Simulation summary

Crystal; Symmetry; System; Theory; Remark; Result; experiment
(10-10)-oriented trigonal LaScNi2Ga2 surface; P-3m1, no. 164; 7.4 Å thin film; hybrid DFT (HSE06); doubtful: the cells may differ in a second way, such as a distortion that only some of them made, so their differences needn't come from the stated change; work function 3.13 eV; -
(100)-oriented tetragonal CaAuCuGe2 surface; I-4m2, no. 119; 4.2 Å thin film; HSE03; doubtful; density of states within about 0.2 eV of the Fermi level 0.347 states/eV per atom; -
hexagonal TiMoAlN; P63mc, no. 186; -; r²SCAN+D3(BJ)-ATM+SOC; -; density of states within about 0.4 eV of the Fermi level 0.551 states/eV per atom; -
rhombohedral Mg2ScBiO6; R3, no. 146; Y at the Sc position (Y_{Sc}), site fraction 1/7; DFT (r2SCAN); -; substitution energy 0.16 eV; -
TaV2W3; P4/mmm; Nb substituting for W (next to 8 V and 6 W), 1 in 12; DFT (r2SCAN); -; density of states within about 0.4 eV of the Fermi level 0.871 states/eV per atom; -
monoclinic CsMgTlTe2; C2/m, no. 12; -; PET-OMAD-S (machine-learned potential); -; "shear modulus (Hill average) 6.94 GPa; Young's modulus (Hill average) 17.78 GPa; Poisson's ratio (Hill average) 0.280; longitudinal speed of sound in a polycrystal 2.073 km/s; transverse speed of sound in a polycrystal 1.146 km/s; elastic Debye temperature 112.3 K"; -
orthorhombic Ba4Ga3Ge; Pmm2, no. 25; neutral vacancy on the Ba sublattice (V_{Ba}) (next to 8 Ba, 5 Ga and 2 Ge), 32-site supercell, all Δμ = 0 relative to the elemental phases; DFT (r2SCAN); -; defect formation energy 1.98 eV; -
hexagonal LaPO4; -; -; DFT (LDA); -; "calculated widest gap near the Fermi level 5.242 eV; calculated gap between filled and empty levels 5.242 eV"; LaPO4 (P21/c): band gap = 8.7 eV
trigonal W2V2S5Te3; P3m1, no. 156; Sb at the W position (Sb_{W}) (next to 6 Te), site fraction 1/6; rVV10; -; "density of states within about 0.4 eV of the Fermi level 0.506 states/eV per atom; spin polarisation near the Fermi level -16.91 %; net spin moment of the cell 4.694 μB; largest spin moment on one atom 0.806 μB"; -
A15 Mo3Ge; Pm-3n; W substituting for Mo, 1 in 24; r²SCAN+SOC; -; density of states within about 0.4 eV of the Fermi level 0.481 states/eV per atom; -
(100)-oriented orthorhombic RuFeSi surface; Cmcm, no. 63; 3.8 Å thin film; rVV10+SOC; -; net moment 0.63 μB/atom; -
monoclinic HfTa2Nb2C5; C2/m, no. 12; Ge at the C position (Ge_{C}) (next to 1 Hf, 2 Nb and 3 Ta), site fraction 1/15; DFT-PBEsol; -; density of states within about 0.4 eV of the Fermi level 0.327 states/eV per atom; -
(010)-oriented monoclinic In5P2As2Sb surface; Cm, no. 8; 6.5 Å thin film; hybrid DFT (HSE06); -; calculated band gap 1.02 eV; -
Ta5Mn4Fe; P4/mmm; (101) surface, 8.9 Å film; hybrid DFT (HSE06); -; work function 3.94 eV; -
(001)-oriented cubic BaCuSi surface; P213, no. 198; 9.8 Å thin film; DFT (r2SCAN); -; "mean distance to the nearest neighbour 2.558 Å; distance between the film's outermost nuclei 8.711 Å; shortest distance between two atoms 2.241 Å"; -
orthorhombic Ir2RhAl8; Immm, no. 71; -; DFT-PBEsol; -; lowest optical phonon at the zone centre (negative if imaginary) 13.35 cm⁻¹; -
(110)-oriented tetragonal Ru2CoNi2Al5 surface; P4mm, no. 99; 6.2 Å thin film; DFT (r2SCAN); -; calculated band gap 0.00 eV; -
tetragonal TaCuAl6; P4/mmm, no. 123; neutral vacancy on the Cu sublattice (V_{Cu}), 32-atom host supercell; r²SCAN-L; -; density of states within about 0.4 eV of the Fermi level 0.505 states/eV per atom; -
monoclinic Cd3O2S; Cc, no. 9; -; hybrid DFT (HSE06); -; "lattice constant a 6.499 Å; lattice constant b 11.37 Å; lattice constant c 6.459 Å"; -
NiRu2Cu2Al5; Cm; -; DFT-PBEsol; -; density of states within about 0.4 eV of the Fermi level 0.483 states/eV per atom; -
orthorhombic Ga5Al3AsSb7; Pmm2, no. 25; neutral vacancy on the Ga sublattice (V_{Ga}) (site 2 of 3), 32-site supercell, all Δμ = 0 relative to the elemental phases; r²SCAN+D4; doubtful; defect formation energy 2.29 eV; -
tetragonal Ta3Nb4Fe; P4/mmm, no. 123; neutral vacancy on the Fe sublattice (V_{Fe}), 32-atom host supercell; DFT (r2SCAN); -; "mean outward shift of the defect site's first shell of neighbours -0.043 Å; largest shift of a host atom 0.043 Å"; -
trigonal Ba3MnSb2O6; P-3, no. 147; La at the Ba position (La_{Ba}) (9-fold site), site fraction 1/9; PBEsol+DMFT; -; "largest lasting moment of a d shell in the paramagnet 4.757 μB; largest instantaneous moment of a d shell 4.783 μB"; -
(001)-oriented orthorhombic Pb2CdS3 surface; Immm, no. 71; 6.1 Å thin film; DFT (LDA); -; work function 4.44 eV; -